[rev-vdW-DF2] Ga2OTeI2 in Pmm2, on the lattice of Cr2OTeI2: density of states within about 0.2 eV of the Fermi level = 0.337 states/eV per atom
[r²SCAN] AlCuTi2 in P4/mmm: density of states within about 0.2 eV of the Fermi level = 0.931 states/eV per atom
[PBE] Ni2Fe in Cmmm: density of states within about 0.2 eV of the Fermi level = 0.833 states/eV per atom, spin polarisation near the Fermi level = -62.25 %, largest spin moment on one atom = 2.756 μB
[vdW-DF-cx] WVSe4, 2D form, +1% biaxial strain in its plane: density of states within about 0.2 eV of the Fermi level = 0.551 states/eV per atom, spin polarisation near the Fermi level = -6.80 %, largest spin moment on one atom = 0.488 μB
[r²SCAN] L10 NiFe in P4/mmm, +3% biaxial strain in the (110) plane: density of states within about 0.2 eV of the Fermi level = 0.554 states/eV per atom, mean Fermi velocity = 5.511 10⁵ m/s, spin polarisation near the Fermi level = -52.92 %, largest spin moment on one atom = 2.875 μB; vs expt.: unstrained Fe0.5Ni0.5 (alloy, Fm-3m): ordered moment 2.54 μB (single crystal, for Fe, 300 K, disordered, neutron scattering)
[SCAN] TaTiBa2O6 in P4/mmm: density of states within about 0.2 eV of the Fermi level = 0.226 states/eV per atom
[WC] B2 CoGa in Pm-3m, +1% biaxial strain in the (110) plane: density of states within about 0.2 eV of the Fermi level = 0.645 states/eV per atom, mean Fermi velocity = 2.640 10⁵ m/s
[WC] MoTaS2Se2 in P3m1: density of states within about 0.2 eV of the Fermi level = 0.431 states/eV per atom
[PBE] In2CuAu in P-3m1: density of states within about 0.2 eV of the Fermi level = 0.458 states/eV per atom, mean Fermi velocity = 9.592 10⁵ m/s
[PBE] Ni2HfSb in P6_3/mmc, -1.5% biaxial strain in the (11-20) plane: density of states within about 0.2 eV of the Fermi level = 0.666 states/eV per atom, energy relative to the unstrained cell = 5.058 meV/atom, mean in-plane stress, positive in tension = -3.451 GPa
[LDA] IrGe in Pnma, +1% biaxial strain in the (001) plane, other dimensions held: density of states within about 0.2 eV of the Fermi level = 0.541 states/eV per atom
[PBEsol] Nb4TaC5 in R-3m: density of states within about 0.2 eV of the Fermi level = 0.384 states/eV per atom
[AM05] TaSbSe5 in I4mm: density of states within about 0.2 eV of the Fermi level = 0.451 states/eV per atom
[PBE] TaW3C2N2 in Pmm2: density of states within about 0.2 eV of the Fermi level = 0.216 states/eV per atom
[BLYP] PbSnBa2O6 in P4/mmm, at 4 GPa (remark: doubtful): density of states within about 0.2 eV of the Fermi level = 0.136 states/eV per atom
[r²SCAN] CaGeP2 in P3m1 (remark: doubtful): density of states within about 0.2 eV of the Fermi level = 0.189 states/eV per atom
[PBEsol] Ga3Sb2As in P3m1: density of states within about 0.2 eV of the Fermi level = 0.030 states/eV per atom
[LDA] CuSe in P4/nmm: density of states within about 0.2 eV of the Fermi level = 0.682 states/eV per atom, mean Fermi velocity = 4.690 10⁵ m/s
[PW91] AuPO2 in R-3m (remark: doubtful): density of states within about 0.2 eV of the Fermi level = 0.089 states/eV per atom
[r2SCAN+D3(BJ)] AlBNSb in P3m1, at 5 GPa: density of states within about 0.2 eV of the Fermi level = 0.073 states/eV per atom
[r2SCAN+rVV10] WPtS2Se2 in C2/m, at 1 GPa: density of states within about 0.2 eV of the Fermi level = 0.423 states/eV per atom
[PBEsol] In4N3As in Pmm2, at 5 GPa: density of states within about 0.2 eV of the Fermi level = 0.106 states/eV per atom
[TPSS] IrRu in P-6m2, -2.4% biaxial strain in the (0001) plane: density of states within about 0.2 eV of the Fermi level = 0.977 states/eV per atom, mean Fermi velocity = 5.331 10⁵ m/s
[r²SCAN] HfTiWN3 in P3m1: density of states within about 0.2 eV of the Fermi level = 0.432 states/eV per atom
[PBE] Hg2Ca3 in P4/mbm, -0.75% biaxial strain in the (110) plane (remark: doubtful): density of states within about 0.2 eV of the Fermi level = 0.817 states/eV per atom
[PW91] beta-MnB, +2% uniaxial strain along [100]: density of states within about 0.2 eV of the Fermi level = 0.510 states/eV per atom, spin polarisation near the Fermi level = 29.55 %, largest spin moment on one atom = 1.954 μB
[PBEsol] rock-salt TiN in Fm-3m: density of states within about 0.2 eV of the Fermi level = 0.420 states/eV per atom, mean Fermi velocity = 7.110 10⁵ m/s
[optB88-vdW] SnHfS2Te2 in P3m1, -1% biaxial strain in the (0001) plane: density of states within about 0.2 eV of the Fermi level = 0.293 states/eV per atom
[WC] LiAuTa2 in Pmmm: density of states within about 0.2 eV of the Fermi level = 0.870 states/eV per atom, mean Fermi velocity = 4.174 10⁵ m/s
[PBEsol] BiAgO3 in R-3 (remark: doubtful): density of states within about 0.2 eV of the Fermi level = 0.241 states/eV per atom
[rSCAN] WNbS4, 2D form, +2% biaxial strain in its plane: density of states within about 0.2 eV of the Fermi level = 0.380 states/eV per atom
[optB86b-vdW] AgInSe in P4/mmm, on the lattice of InNaSe (remark: doubtful): density of states within about 0.2 eV of the Fermi level = 0.364 states/eV per atom, mean Fermi velocity = 6.107 10⁵ m/s